{"compound": "gas-phase reaction ReI(CO)5 → Re(CO)5 + I", "method": "PBE0-D3(BJ)", "BDE at 298 K [kJ/mol]": 249.6, "molar reaction entropy Δ_rS_m at 298 K and 1 bar [J/(mol K)]": 138}
{"compound": "amorphous Ga-Zn oxide (Ga:Zn = 2:1)", "system": "Zn atom (bonded to 3 O; to 4 O without the defect; 1.53 Å from the defect) at an O vacancy holding one H (charge -1; as H on metal; the missing O was bonded to 2 Ga and 1 Zn; nearest metals Ga at 1.4 Å, Zn at 1.5 Å, Ga at 2.1 Å, Zn at 3.1 Å and Ga at 3.3 Å)", "method": "LAK on r2SCAN geometries", "remark": "such values missed their lab check; a learned potential made the glass; metals trap two of the electrons, and in HSE06 such forms are almost never as stable as charge +1", "⁶⁷Zn NQCC (C_Q) [MHz]": 16.2}
{"compound": "amorphous indium gallium zinc oxide with an atomic ratio of In:Ga:Zn = 4:2:3", "system": "In atom (bonded to 5 O; to 6 O without the defect; 2.38 Å from the defect) at an O vacancy holding two H (charge +2; as one H on metal and a hydroxyl; the missing O was bonded to 2 In and 2 Ga; nearest metals Ga at 1.8 Å, Ga at 2.2 Å, In at 2.4 Å, In at 2.5 Å and Zn at 3.5 Å)", "method": "HSE06 on r2SCAN geometries", "remark": "such values missed their lab check, which had only other elements; a learned potential made the glass", "indium-115 quadrupolar coupling C_Q [MHz]": 297}
{"compound": "InGaZnO4 (amorphous, low density, 5.24 g/cm³)", "system": "O atom (bonded to 1 In, 2 Ga and 1 Zn; to 1 In, 1 Ga and 1 Zn without the defect; 3.38 Å from the defect) at an O vacancy (charge 0; the missing O was bonded to 1 In, 2 Ga and 1 Zn; nearest metals Zn at 1.7 Å, Ga at 1.8 Å, Ga at 1.9 Å, In at 2.5 Å and Zn at 3.7 Å)", "method": "HSE06 on r2SCAN geometries", "remark": "such values missed their lab check; a learned potential made the glass", "¹⁷O QCC (C_Q) [MHz]": -1.76}
{"compound": "clean anatase TiO2(101) surface", "system": "ordered monolayer of the phosphonic acid C11H25O3P (R-PO(OH)2 → RPO3H* + H*, R = undecyl, H* on a surface anion)", "method": "BEEF-vdW on rev-vdW-DF2 geometries", "remark": "not checked against measurements; a small difference, which magnifies errors; at one density or more, protons moved, so the layer isn't quite the equation's product", "ΔE_rxn per additional molecule for a coverage change from 3.45 to 5.17 nm⁻² (exothermic if negative) [eV]": -1.1}
{"compound": "subsurface interstitial O under the Ir(111) surface", "system": "the most weakly bound atom of an adsorbed layer of 5.2 O atoms/nm² (3 per cell), with the others left on the surface, most stable site up to 2.15 Å deep", "method": "rev-vdW-DF2", "lowest of the three vibrational frequencies of O (host atoms fixed) [cm⁻¹]": 556, "frequency ν of the second stiffest of the three localized O modes with the host held fixed [cm⁻¹]": 570, "highest of the three O normal-mode frequencies in a rigid host [cm⁻¹]": 659}
{"compound": "splitting of the germanium–hydrogen bond of Ge(SiH3)2F–H (a cluster mimicking SiGe) by solvent water", "system": "pure water, 3 explicit water molecules added, via the associative pathway", "method": "ωB97M-V/SMD//B3LYP-D4", "remark": "this method missed its lab check", "Eel(reactant complex) − Eel(separated reactants) [kJ/mol]": -30.8, "electronic energy change on forming the intermediate adduct from the isolated reactants [kJ/mol]": -31.5, "electronic energy of the second transition state relative to the separated reactants (Ge-H breaks and 4 H transfers) [kJ/mol]": 99.8, "product complex (PC) electronic energy relative to infinitely separated reactants [kJ/mol]": -20.4}
{"compound": "bare Ru(0001)", "system": "C atom (in C14H17Ru; bonded to 2 H and 2 C; one of 2 alike) of the adsorbed product of the step Ru(EtCp)2 → C14H17Ru* + H* (Ru(EtCp)2 dissociates at a C-H bond of an ethyl's CH3), coverage 0.99 per nm²", "method": "r2SCAN ΔSCF on r2SCAN+rVV10 geometries", "remark": "not checked against measurements; the product may have lower forms", "initial-state part of the C 1s shift (relative to C bonded to 2 H and 2 C in gaseous Ru(EtCp)2, after adding the adsorbate-free surface's work function) [eV]": 1.95}
{"compound": "reaction Mo(PhEt)2* → Mo(cyclo[C(CHCH3)CHCHCHCHCH])(PhEt)* + H* on Mo(110)", "system": "PhEt: ethylbenzene", "method": "harmonic transition-state theory on RPBE//rev-vdW-DF2", "remark": "the reactant is unbound in this method, so this means little", "log10 of the forward rate constant in s⁻¹ at 200 °C": 9.7, "log10 of the forward rate constant in s⁻¹ at 300 °C": 10.4, "log10 of the forward rate constant in s⁻¹ at 400 °C": 10.9}
{"compound": "hexagonal La2O3", "space_group": "P-3m1", "system": "chlorine interstitial (Cl_{i})", "method": "DD-RSH-CAM", "remark": "the guest may have taken a host atom's site; this charge state isn't settled", "nearest-neighbour distance dNN of Cl (neighbour: La), charge +3 [Å]": 2.88, "nearest-neighbour distance dNN of Cl (neighbour: La), charge +1 [Å]": 2.90}
{"compound": "oxygen vacancy in amorphous mixed Ga–Zn oxide, metal ratio Ga:Zn = 1:1", "system": "model 8 (162 atoms/cell)", "method": "HISS", "remark": "a learned potential made the glass; not checked against measurements", "EC − ε(+2/0) with each charge state at its lowest-energy site [eV]": 0.11}
{"compound": "bare W(110)", "system": "inhibitor layer of ethanol (bound by EtOH → C2H5O* + ½ H2), 1.48 nm² cell", "method": "optB88-vdW//r2SCAN+rVV10", "remark": "r2SCAN+rVV10 missed its lab check on layers' densities and losses", "reaction energy per additional molecule on increasing the coverage from 0 to 0.7 nm⁻² [eV]": -1.75, "reaction energy per additional molecule on increasing the coverage from 0.7 to 1.3 nm⁻² [eV]": -1.62, "reaction energy per additional molecule on increasing the coverage from 1.3 to 2.7 nm⁻² [eV]": -1.66, "reaction energy per additional molecule on increasing the coverage from 2.7 to 3.4 nm⁻² [eV]": -1.68, "reaction energy per additional molecule on increasing the coverage from 3.4 to 4.7 nm⁻² [eV]": -1.49, "reaction energy per additional molecule on increasing the coverage from 4.7 to 5.4 nm⁻² [eV]": -1.05}